First-principles data

The Ca_Hf-V_O complex in monoclinic hafnia in P2₁/c, No. 14 (minimum-energy configuration at every charge state) was studied in r2SCAN (remark: the supercell may bias an open shell's anisotropy; not checked against measurements), where its formation energy shift per percent of tensile biaxial (001) strain, q = -1, at EF = EV equals -91 meV/% and its strain derivative of the defect formation energy under uniaxial tension along [100], charge state -1, Fermi level at the VBM equals -81 meV/%. The Li_Mg-N_O complex in cubic magnesium oxide in Fm3̄m, No. 225 (minimum-energy configuration at every charge state) was studied in HSE06 (remark: the supercell may bias an open shell's anisotropy; not checked against measurements), where its lowest (most negative or least positive) strain derivative of the formation energy among defect orientations, (001) biaxial tension, charge state -1, Fermi level at the valence band maximum equals -53 meV/%, its max. slope of formation energy vs. (001) biaxial tensile strain across orientational variants of the defect, q = -1, EF = VBM equals -45 meV/%, its minimum ∂E_form/∂ε over orientations, uniaxial tension along [110] with lateral relaxation, charge state -1, Fermi level at Ev equals -25 meV/% and its formation energy change per unit tensile strain under [110] uniaxial stress, highest value over orientations, q = -1, EF at the valence band maximum equals -22 meV/%. Within r2SCAN, Cl on O's site next to a vacancy of Al in alpha-Al2O3 in R-3c (in its lowest form at each charge) (remark: the supercell may bias an open shell's anisotropy; not checked against measurements) is found to have a formation energy shift per percent of tensile biaxial (001) strain, q = -1, at EF = EV of -259 meV/%, a minimum ∂E_form/∂ε over orientations, uniaxial tension along [100] with lateral relaxation, charge state -1, Fermi level at Ev of -147 meV/% and a formation energy change per unit tensile strain under [100] uniaxial stress, highest value over orientations, q = -1, EF at the valence band maximum of -8 meV/%. The Hf_Si-Cuᵢ complex in α-quartz silica in P3₂21, No. 154 (minimum-energy configuration at every charge state) was studied in DD-r2SCAN (remark: the supercell may bias an open shell's anisotropy; not checked against measurements), where its formation energy shift per percent of tensile biaxial (001) strain, q = +2, at EF = EV equals -101 meV/%, its minimum ∂E_form/∂ε over orientations, uniaxial tension along [100] with lateral relaxation, charge state +2, Fermi level at Ev equals -139 meV/% and its formation energy change per unit tensile strain under [100] uniaxial stress, highest value over orientations, q = +2, EF at the valence band maximum equals 39 meV/%. Within HSEsol, the Zn_In-Zr_In complex in bixbyite indium(III) oxide in Ia3̄, No. 206 (minimum-energy configuration at every charge state) (remark: the pair may not be bound; the supercell may bias an open shell's anisotropy; not checked against measurements) is found to have a lowest (most negative or least positive) strain derivative of the formation energy among defect orientations, (001) biaxial tension, charge state +2, Fermi level at the valence band maximum of -24 meV/%, a max. slope of formation energy vs. (001) biaxial tensile strain across orientational variants of the defect, q = +2, EF = VBM of 93 meV/%, a minimum ∂E_form/∂ε over orientations, uniaxial tension along [110] with lateral relaxation, charge state +2, Fermi level at Ev of -9 meV/% and a formation energy change per unit tensile strain under [110] uniaxial stress, highest value over orientations, q = +2, EF at the valence band maximum of 42 meV/%.